Task: estimate the PET-MAD-S 1.6+D3(BJ) (machine-learned potential) result for MgPb₂Br₆ (P3̄1m, #162).
Answer: energy of formation -1.40 eV/atom

Task: estimate the rev-vdW-DF2 result for LuNi₂B₂C(100) surface (I4/mmm, #139) (6.9 Å thick layer).
Answer: work function 4.53 eV